Calculated properties

According to r2SCAN meta-GGA, Ba6Sr3Pt in Cmcm has an energy of formation of -0.23 eV per atom.
According to r2SCAN meta-GGA, MnNi2Rh in P4/mmm has an energy of formation of -0.17 eV per atom.